Simulation summary

[mBJ] In2S3 [R-3c, rhombohedral]: calculated widest gap in the density of states around EF = 1.710 eV, calculated ε(lowest unoccupied) − ε(highest occupied) = 1.710 eV; vs measured: In2S3 (β, I41/amd): band gap = 2.0 eV (direct)
[PET-OMat-S+D3(BJ) (machine-learned potential)] PtSnS2Se2 [C2/m, monoclinic], isolated sheet, 2 layers: cleavage energy Ecl = 0.49 J/m2
[PBEsol] Al2Ni [C2/m, monoclinic]: V/N = 13.3 Å3/atom
[MGGAC] Ni2LaSbN [Cmcm, orthorhombic], (1 0 0)-oriented surface, 5.6 Å film: density of states within about 0.2 eV of the Fermi energy = 0.771 states/eV per atom
[TASK] Li2KAs [Pmmn, orthorhombic], (0 1 0)-oriented surface, 9.9 Å film: ionization potential (IP) = 2.75 eV
[vdW-DF-C09] In3NP2 [Cmc21, orthorhombic], (1 1 0)-oriented surface, 7.7 Å film: ionization potential (IP) = 5.33 eV
[MACE-MPA-0 (machine-learned potential)] Hf3C2Sb [P63/mmc], neutral Sb-on-Hf antisite (3-fold site), 48-atom cell, from the pure elements: formation energy = 4.12 eV
[LDA] InAuMg [F-43m, cubic] (remark: doubtful: it includes the strain energy of another functional's geometry): enthalpy of formation = -0.37 eV/atom
[PBEsol] ZrTa2C3 [I4/mmm], (001) surface, 6.8 Å film (remark: doubtful): density of states within about 0.2 eV of the Fermi energy = 0.264 states/eV per atom
[MS-PBEl] YMg15 [P-6m2, hexagonal], In incorporated on the Mg sublattice (site 5 of 5), 1 in 30: density of states within about 0.4 eV of the Fermi energy = 0.461 states/eV per atom
[PBEsol] Cu9LaSr2 [C2/m, monoclinic], Li incorporated on the Cu sublattice (site 3 of 3), 1 in 27: density of states within about 0.4 eV of the Fermi energy = 0.531 states/eV per atom
[r2SCAN+SOC] Cu2Nb [I4/mmm, tetragonal], (1 0 0)-oriented surface, 8.1 Å film: calculated band gap = 0.00 eV